DFT results

We ran r2SCAN+rVV10 on a polar o-phase (Pca21) ZrO2 (001) film with 6 layers of metal ions and vacuum on both sides (polar axis [001], (1×2) surface cell of 53 Å² with 2 × (OH⁻ adsorbed on the P+ surface, H⁺ on the P− surface)) (remark: not checked against measurements) and found that its polar displacement at the film center normalized to the bulk value (along the bulk polar direction) is 108 %, its in-plane cation–anion polar displacement magnitude δ_∥ at the film center is 0.015 Å and its polar cation shift u_⊥ w.r.t. anions (film center, toward the + face) is 0.312 Å. We ran r2SCAN+rVV10 on a polar o-phase (Pca21) Hf0.5Zr0.5O2 (111) film with 5 layers of metal ions and vacuum on both sides (polar c axis, alternating Hf/Zr planes, 1 × (O → 2 F) per 45 Å² surface cell on each side) (remark: not checked against measurements) and found that its polar displacement at the film center normalized to the bulk value (along the bulk polar direction) is 73 %, its in-plane cation–anion polar displacement magnitude δ_∥ at the film center is 0.211 Å and its polar cation shift u_⊥ w.r.t. anions (film center, toward the + face) is 0.062 Å. We ran r2SCAN+rVV10 on a polar o-phase (Pca21) HfO2 (100) film with 6 layers of metal ions and vacuum on both sides (bulk P ∥ c, 1×2 cell, adsorbate-free) (remark: not checked against measurements) and found that its polar displacement at the film center normalized to the bulk value (along the bulk polar direction) is 86 %, its in-plane cation–anion polar displacement magnitude δ_∥ at the film center is 0.248 Å and its magnitude of the out-of-plane cation–anion polar displacement at the film center is 0.000 Å.